HSE06 predicts that Al-site Ga (Ga_Al) (site 3 of 4) in intermetallic Ru4Cu3Al7 (#123) (7.14% Ga doping) has a density of electronic states g(E) within roughly 0.4 eV on either side of the Fermi level of 0.212 states/eV per atom. LAK gives intermetallic Mg4AuSn (#166) a density of electronic states g(E) within roughly 0.4 eV on either side of the Fermi level of 0.356 states/eV per atom. HSE06 gives Mg-site Cd (Cd_Mg) (next to 4 Ir, 4 Mg and 3 Si) in magnesium iridium zinc silicide Mg3Ir2ZnSi2 (#156) (substituted fraction x = 1/12) a density of electronic states g(E) within roughly 0.4 eV on either side of the Fermi level of 0.199 states/eV per atom. HSE06 predicts that Ge3BiGaTe6 (#8) has a density of electronic states g(E) within roughly 0.4 eV on either side of the Fermi level of 0.262 states/eV per atom. PBEsol gives a neutral Pd vacancy (V_Pd) in iridium palladium silicide Ir2PdSi2 (#127) (40-atom supercell) a density of electronic states g(E) within roughly 0.4 eV on either side of the Fermi level of 0.324 states/eV per atom. PBEsol gives Hf-site Ta (Ta_Hf) (6-fold site) in hafnium silicide Hf5Si4 (#92) (substituted fraction x = 1/20) a density of electronic states g(E) within roughly 0.4 eV on either side of the Fermi level of 0.473 states/eV per atom. PBEsol gives Ni-site Ag (Ag_Ni) (next to 12 Ni) in intermetallic CrNi7 (#225) (substituted fraction x = 1/28) a density of electronic states g(E) within roughly 0.4 eV on either side of the Fermi level of 1.547 states/eV per atom, a spin polarisation near the Fermi level of -5.42 %, a M_tot per cell of 17.66 Bohr magnetons and a max. atomic spin moment ms of 1.963 Bohr magnetons. PBEsol gives the tin germanide SnGe2 (#141) a density of electronic states g(E) within roughly 0.4 eV on either side of the Fermi level of 0.100 states/eV per atom.